Calculated properties

Q: What does r²SCAN give for Ba3Bi2O5Se (P4/mmm)?
A: The E_form is -2.03 eV atom⁻¹.

Q: What does WC give for Mg2ScPd (F-43m)?
A: The DOS near EF (about ±0.2 eV) is 0.866 states/eV per atom and the Fermi velocity averaged over the Fermi surface is 3.581 10⁵ m/s.

Task: estimate the r²SCAN result for AlBr2I (P-1, #2) (at 6 GPa).
Answer: theoretical energy band gap 2.88 eV

Q: What does PBEsol give for MgZn5O6 (P-3m1, #164) (uniaxial [0001] strain of +1%, laterally clamped) (remark: doubtful)?
A: The static εr is 24.5.

Task: estimate the r²SCAN result for Ag2Al2Se2TeS (P1, #1) (at 2 GPa).
Answer: lattice parameter a 5.830 Å, cell parameter along the b axis 6.127 Å, lattice parameter c 6.801 Å, mass density 5.061 g cm⁻³, mean NN distance 2.396 Å and distance from sulfur to the closest atom in its first coordination shell 2.260 Å

Q: What does PBEsol on HSE06 bands with spin–orbit coupling give for ScTeH (P-6m2, #187)?
A: The orientation-averaged electron mobility at 300 K is 251.0 cm²/(V s), the 300 K electron mobility parallel to the basal plane is 192.4 cm²/(V s), the electron mobility along the c axis at 300 K is 368.2 cm²/(V s), the direction-averaged hole drift mobility at 300 K is 1451 cm²/(V s), the mobility of holes parallel to the basal plane at T = 300 K is 1950 cm²/(V s) and the out-of-plane (c-axis) hole mobility at 300 K is 451.7 cm²/(V s).

Task: estimate the HSE12s result for In4GaAs3Sb2 (R3m, #160).
Answer: average volume per atom 29.9 Å^3/atom

Task: estimate the LDA result for CaAg2Cu4 (I4/mmm).
Answer: E_form -0.01 eV atom⁻¹